First-principles data

formula & symmetry & method & result \\
\hline
Ba2Fe2O5 & I4/mmm & r2SCAN+U & theoretical density 5.89 g/cm³ \\
SrAg4As2 & R-3m & r2SCAN & theoretical density 7.56 g/cm³; energy relative to competing phases 24 meV per atom; atomization energy per atom 3.10 eV/atom; density of states at the Fermi energy 0.08 per eV per atom \\